At the PET-MAD-S 1.6 (machine-learned potential) level, the (101̄0) surface of Pd₆Sb₂P (space group P6̄2m) (slab thickness = 18.0 Å) shows an E_surf of 0.92 J/m².

At the r2SCAN meta-GGA level, the (112̄0) surface of ZrHfAsP (space group P6̄m2) (slab thickness = 9.2 Å) shows an E_surf of 1.76 J/m².

At the GAM level, the (1 1 0) surface of NiIr₄Y₅ (space group P4/mmm) (slab thickness = 9.4 Å) (remark: doubtful: it includes the strain energy of another functional's geometry) shows an E_surf of 1.39 J/m².

At the r2SCAN meta-GGA level, the (010) surface of KNaC2 (space group Pnma) (10.9 Å film) shows an E_surf of 0.47 J/m².

According to r2SCAN meta-GGA, the (1 1 0) surface of ZrScSe (space group P4/nmm) (slab thickness = 10.7 Å) has an E_surf of 1.01 J/m².

When BaF2 (fluorite, Fm-3m) is measured, the surface energy is 0.28 J/m² (controlled cleavage). At the DFT (PBEsol) level, the (110) surface of cubic BaF2 (space group Fm-3m) (4.3 Å film) shows an E_surf of 0.40 J/m².

At the r2SCAN meta-GGA level, the (1 0 0) surface of Ir₅Fe₄V₄ (space group I4/m) (slab thickness = 4.7 Å) (remark: doubtful) shows an E_surf of 2.46 J/m².

According to DFT (PBEsol), the (100) surface of Pd8Au2Te (space group C2/m) (13.7 Å film) has an E_surf of 1.79 J/m².

According to SevenNet-l3i5 (machine-learned potential), the (001) surface of PdAuCu3 (space group C2/c) (4.3 Å film) has an E_surf of 1.12 J/m².

At the DFT-LDA level, the (101̄0) surface of Ti₅Si (space group R32) (slab thickness = 4.3 Å) (remark: doubtful: it includes the strain energy of another functional's geometry) shows an E_surf of 2.10 J/m².

At the DFT (PBEsol) level, the (001) surface of Y2GaTe (space group Cmcm) (4.1 Å film) shows an E_surf of 1.06 J/m².

At the r2SCAN meta-GGA level, the (1 0 0) surface of AlCuNb (space group I4mm) (slab thickness = 5.7 Å) shows an E_surf of 2.29 J/m².

According to r2SCAN meta-GGA, the (100) surface of Pd5Ag4 (space group I4/mmm) (4.2 Å film) has an E_surf of 1.59 J/m².

At the HSE12s level, the (101̄1) surface of In₄AuNi₂ (space group R3̄m) (slab thickness = 7.2 Å) (remark: doubtful: it includes the strain energy of another functional's geometry) shows an E_surf of 0.84 J/m².

According to HSE06 hybrid DFT, the (1 1 0) surface of inverse Heusler AlCoFe₂ (slab thickness = 8.0 Å) (remark: doubtful: it includes the strain energy of another functional's geometry) has an E_surf of 1.64 J/m².

At the r2SCAN meta-GGA level, the (0 1 0) surface of Bi₄Sc₂Ba₃ (space group C2/m) (slab thickness = 7.4 Å) shows an E_surf of 0.70 J/m².

According to SCAN+rVV10, the (1 1 1) surface of SnRh₃ (space group Pm3̄m) (slab thickness = 11.3 Å) has an E_surf of 1.64 J/m².

According to r2SCAN meta-GGA, the (100) surface of Na4LiI5 (space group Immm) (4.4 Å film) has an E_surf of 0.19 J/m².

According to HSEsol, the (10-10) surface of Y3PtPd2Sn3 (space group P-62m) (12.9 Å film) (remark: doubtful: it includes the strain energy of another functional's geometry) has an E_surf of 1.47 J/m².

According to DFT (PBEsol), the (100) surface of Zr3Al2 (space group P42/mnm) (7.6 Å film) has an E_surf of 2.03 J/m².

At the HSE06 hybrid DFT level, the (001) surface of Ca2GeS4 (space group Fddd) (7.5 Å film) shows an E_surf of 0.37 J/m².

According to DFT (PBEsol), the (1 1 0) surface of Ba₂HgAsBi (space group Cmc2₁) (slab thickness = 9.2 Å) has an E_surf of 0.62 J/m².

At the PET-OMat-S (machine-learned potential) level, the (1 1 0) surface of CuNi₈ (space group I4/mmm) (slab thickness = 10.4 Å) shows an E_surf of 2.47 J/m².

At the DFT (PBEsol) level, the (1 1 0) surface of AlFe₅Si₄ (space group P4/mmm) (slab thickness = 7.8 Å) shows an E_surf of 2.34 J/m².

According to PET-MAD-S 1.6 (machine-learned potential), the (112̄0) surface of GaPd₂Sc (space group P6₃/mmc) (slab thickness = 10.6 Å) has an E_surf of 1.55 J/m².

According to PET-OMAD-S (machine-learned potential), the (1 0 0) surface of Zn₃Au₂Sc₂ (space group C2/m) (slab thickness = 13.2 Å) has an E_surf of 1.34 J/m².

According to DFT (PBEsol), the (1 0 0) surface of CuYSTe (space group P2₁/c) (slab thickness = 12.4 Å) has an E_surf of 0.82 J/m².

At the DFT (PBEsol) level, the (101̄0) surface of AlCo₅ (space group P6̄2m) (slab thickness = 11.2 Å) shows an E_surf of 2.92 J/m².

According to HSE06 hybrid DFT, the (1 1 0) surface of PtCo₂Fe (space group P4mm) (slab thickness = 5.6 Å) (remark: doubtful: it includes the strain energy of another functional's geometry) has an E_surf of 1.89 J/m².

At the DFT (PBEsol) level, the (0 0 1) surface of CuIrCa₄ (space group C2/c) (slab thickness = 8.0 Å) shows an E_surf of 0.73 J/m².

At the r2SCAN meta-GGA level, the (1 0 0) surface of GaBa (space group I4/mmm) (slab thickness = 7.3 Å) shows an E_surf of 0.64 J/m².

According to r2SCAN+rVV10, the (1 1 0) surface of MnCuBaSe₃ (space group Cmcm) (slab thickness = 7.6 Å) (remark: doubtful: it includes the strain energy of another functional's geometry) has an E_surf of 0.52 J/m².